r2SCAN+rVV10 gives a surface Ta atom (bonded to 10 Ta, and to W and Cl of the adsorbate; 0.1 Å below the adsorbate-free surface's top heavy atom) beside the adsorbed product of the step WCl4* → WCl3* + Cl* (earlier: WCl5 dissociates at its bond to Cl) on pristine Ta(110) (coverage 0.81 per nm²) (remark: the product may have lower forms) a length of the shortest tantalum–tantalum bond of 2.70 Å, a max. Ta-Ta bond distance of 3.48 Å, an interatomic distance of the Ta-W bond (substrate to adsorbate) of 2.54 Å and an interatomic distance of the Ta-Cl bond (substrate to adsorbate) of 2.71 Å.